{"formula": "Sr2MnCdO2Se2", "sg": "Cm", "xc": "DFT-PBEsol", "magnetic moment [μB/atom]": 0.00}
{"formula": "Hf2VW", "sg": "Fm-3m", "xc": "DFT (LDA)", "magnetic moment [μB/atom]": 0.44}